amorphous SiO2 surface with an OH density of 4.1 nm⁻², reaction O-H* + Ru(cymene)(chd) → O-Ru(cymene)(chd·H)* (Ru(cymene)(chd) = (1,3-cyclohexadiene)(p-cymene)ruthenium) at a full inhibitor layer of acetic acid (bound by AcOH + OH* → C2H3O2* + H2O; 3.4 per nm²), less one molecule per cell,, surface cell area 1.45 nm²
functional: r2SCAN+rVV10
remark: an unconfirmed saddle; one patch of a glass that a learned potential made; the slab has a lower form
TS bond length of the reacting H–C pair: 1.35 Å
TS bond length of the reacting Ru–O pair: 3.20 Å
TS bond length of the reacting O–H pair: 1.42 Å
TS bond length of the reacting Ru–C pair: 2.28 Å